Calculated properties

| crystal | symmetry | system | functional | result |
|---|---|---|---|---|
| Sn3HgS4 | Cmmm | - | r2SCAN | formation energy from the elements -0.3 eV/atom |
| BaMgPH | P63mc | (0001) biaxial strain, ε = -3% | r2SCAN | ΔE vs. the undeformed cell 14.24 meV/atom; average in-plane stress (tensile positive) -3.413 GPa |
| Al7N3Sb4 | R3 | - | r2SCAN | minimum optical phonon frequency ω_min at the Γ point (imaginary modes negative) 82.63 cm-1 |
| GaTeS | Cmcm | at p = 4.5 GPa | rMGGAC | density of states within about 0.2 eV of the Fermi energy 0.243 states/eV per atom |